First-principles data

With optB88-vdW//rev-vdW-DF2, we obtain for the elementary step NH3* → NH2* + H* on CO-covered Ru(0001) with 9.8 preadsorbed CO per nm² (surface cell area 1.02 nm²) (remark: the same calculation in rev-vdW-DF2 missed its lab check on clean surfaces' barriers) an intrinsic activation energy of the surface step, from the adsorbed reactant of 1.74 eV, an Ea,rev (from separately adsorbed products) of 1.24 eV and a transition-state energy relative to that on the clean surface, both referenced to the gas phase of -0.05 eV. Calculations on the elementary step Rh(CH3C(O)CHC(CH2)O)(ads) → Rh(ads) + CH3C(O)CHC(CH2)O(ads) on the Rh(100) surface with r2SCAN+rVV10//rev-vdW-DF2 (remark: the same calculation in rev-vdW-DF2 missed its lab check; the barrier may be too low, as DFT didn't follow the whole path; an earlier saddle may be higher) yield an intrinsic activation energy of the surface step, from the adsorbed reactant of 0.92 eV. Calculations on Ir(acac)(CO)2* → Ir(CH3C(O)CC(CH3)O)(CO)2* + H* on Ir(111) with 5.0 preadsorbed C2H5 per nm² (1.61 nm² cell, acac: acetylacetonate) with rev-vdW-DF2 (remark: this method missed its lab check on clean surfaces' barriers; the barrier may be too low, as DFT didn't follow the whole path; DFT didn't follow the whole path) yield an intrinsic activation energy of the surface step, from the adsorbed reactant of 1.99 eV and a transition-state energy relative to the gas-phase reactant of 0.58 eV. Calculations on the WF6* → WF5* + F* step on Si-terminated t-WSi2(112) at a N(CH3)2 precoverage of 3.2 nm⁻² (surface cell area 1.24 nm²) with r2SCAN+rVV10//rev-vdW-DF2 (remark: the same calculation in rev-vdW-DF2 missed its lab check on clean surfaces' barriers) yield an intrinsic activation energy of the surface step, from the adsorbed reactant of 0.38 eV. With rev-vdW-DF2, we obtain for H atom transfer from adsorbed CH2CHCHCH2 to the Al-terminated Ni2Al3(10-11) surface, leaving CH2CHCHCH* (remark: this method missed its lab check) an intrinsic activation energy of the surface step, from the adsorbed reactant of 1.84 eV and a transition-state energy relative to the gas-phase reactant of -0.72 eV. With optB88-vdW//rev-vdW-DF2, we obtain for the reaction HCHO* → HCO* + H* on Mo(110) precovered with 4.5 N(CH3)2 per nm² (1.12 nm² cell) (remark: the same calculation in rev-vdW-DF2 missed its lab check on clean surfaces' barriers; the layer rearranges into a higher form than its reference, and a lower one may exist) an intrinsic activation energy of the surface step, from the adsorbed reactant of 0.61 eV, an Ea,rev (from separately adsorbed products) of 0.96 eV and a transition-state energy relative to that on the clean surface, both referenced to the gas phase of 0.57 eV. Calculations on the reaction Sc(N(CH3)2)2* → Sc(CH3NCH2)(N(CH3)2)* + H* on Sc/Si-terminated ScSi(010) (axes c < a < b) with r2SCAN+rVV10//rev-vdW-DF2 (remark: the same calculation in rev-vdW-DF2 missed its lab check; the barrier may be too low, as DFT didn't follow the whole path) yield an intrinsic activation energy of the surface step, from the adsorbed reactant of 0.67 eV. Calculations on the reaction Co(EtCp)2* → Co(EtCp)* + (EtCp)* on Si-terminated CoSi2(111) precovered with 5.4 Cl per nm² (surface cell area 1.49 nm²) with r2SCAN+rVV10//rev-vdW-DF2 (remark: the same calculation in rev-vdW-DF2 missed its lab check on clean surfaces' barriers; includes a transfer of charge that depends on the cell, and is probably overstated; the saddle has no imaginary mode on a rigid slab; DFT didn't follow the whole path; the saddle is mainly another motion than the bond's breaking) yield an intrinsic activation energy of the surface step, from the adsorbed reactant of 2.05 eV. Calculations on the reaction SiHCl3* → SiCl3* + H* on Si-terminated IrSi(011) (axes b < a < c) precovered with 7.6 Si per nm² (1.57 nm² cell) with optB88-vdW//rev-vdW-DF2 (remark: the same calculation in rev-vdW-DF2 missed its lab check on clean surfaces' barriers) yield an intrinsic activation energy of the surface step, from the adsorbed reactant of 0.25 eV, a transition-state energy relative to the gas-phase reactant of -0.29 eV and a transition-state energy relative to that on the clean surface, both referenced to the gas phase of 0.16 eV. Calculations on the reaction Ti(CH3)Cp2* → TiCp2* + CH3* on N/Ti-terminated TiN(100) with r2SCAN+rVV10//rev-vdW-DF2 (remark: the same calculation in rev-vdW-DF2 missed its lab check; the barrier may be far too high, as the path may not begin at the reactant's lowest pose) yield an intrinsic activation energy of the surface step, from the adsorbed reactant of 1.33 eV. With rev-vdW-DF2, we obtain for the reaction Si2Cl6* → SiCl2SiCl3* + Cl* on Ni/Si-terminated NiSi(111) precovered with 6.9 CO per nm² (1.16 nm² cell) (remark: this method missed its lab check on clean surfaces' barriers; the surface itself rearranges; the barrier may be too low, as DFT didn't follow the whole path) an intrinsic activation energy of the surface step, from the adsorbed reactant of 1.58 eV and a transition-state energy relative to the gas-phase reactant of 1.01 eV. Calculations on the reaction AlH(CH3)2* → AlH(CH3)* + CH3* on Al/Ni-terminated NiAl(110) precovered with 3.0 (EtCp) per nm² (surface cell area 1.64 nm²) with rev-vdW-DF2 (remark: this method missed its lab check on clean surfaces' barriers; the saddle has no imaginary mode on a rigid slab) yield an intrinsic activation energy of the surface step, from the adsorbed reactant of 0.52 eV.